DFT results

According to r²SCAN, Ag<sub>2</sub>CdZn<sub>3</sub>Ga<sub>2</sub>S<sub>8</sub> (No. 1) (at 8 gigapascals) has a directionally averaged hole effective mass (harmonic mean) of 0.560 mₑ.
According to evGW0@PBEsol, the sodium iridium sulfide NaIrS<sub>2</sub> (No. 164) has a calculated minimum direct band gap of 2.070 eV.
At the r²SCAN level, the scandium hafnium nitride Sc<sub>3</sub>HfN<sub>4</sub> (No. 65) (uniaxial strain ∥ [001]: -3%, transverse dimensions constant) shows an electronic DOS in a window of about ±0.2 eV centered on the Fermi energy of 0.134 states/eV per atom, a strain energy per atom of 16.43 meV per atom and a stress along the uniaxial loading direction (positive for tension) of -15.53 GPa.
At the SevenNet-l3i5 (machine-learned potential) level, the Co-Ag-Cu-In compound Co<sub>2</sub>AgCu<sub>2</sub>In (No. 187) shows a formation enthalpy of 0.26 eV per atom.
At the GGA-PBEsol level, DyInSe2 (R-3m) shows a V/N of 26.9 Å³/atom.
According to r²SCAN, the zinc molybdenum fluoride ZnMoF<sub>6</sub> (No. 139) has an electronic DOS in a window of about ±0.4 eV centered on the Fermi energy of 0.515 states/eV per atom, an electron spin polarization in an energy window around E<sub>F</sub> of 100 % and a maximum spin magnetic moment on a single atom of 1.754 μ_B.
According to r²SCAN, Ba<sub>2</sub>Ag<sub>2</sub>TiSe<sub>4</sub>S (No. 8) (constrained to the Ba<sub>2</sub>Ag<sub>2</sub>ZrSe<sub>4</sub>S lattice) has an electronic DOS in a window of about ±0.2 eV centered on the Fermi energy of 0.082 states/eV per atom.
At the r2SCAN+rVV10 level, As<sub>2</sub>SeTe<sub>2</sub> (No. 166) shows an electron band mass of 0.10 mₑ.
According to r²SCAN, SrPtSbAs (No. 8) (remark: doubtful: it includes the strain energy of another functional's geometry) has a formation enthalpy of -0.86 eV per atom.
According to HSE, the Fe-Co-Al compound Fe<sub>7</sub>Co<sub>2</sub>Al<sub>3</sub> (No. 71) (Immm configuration, 67% heteroatomic pairs) has a magnetic moment per atom of 1.91 Bohr magnetons per atom.
At the PET-OMat-S (machine-learned potential) level, Na<sub>2</sub>CdSiSeS<sub>3</sub> (No. 3) shows a V/N of 22.5 Å³/atom.
At the GGA-PBEsol level, the magnesium mercury selenide MgHg<sub>2</sub>Se<sub>3</sub> (No. 9) (remark: without LO-TO splitting) shows an ω<sub>max</sub>(Γ) of 280 cm-1.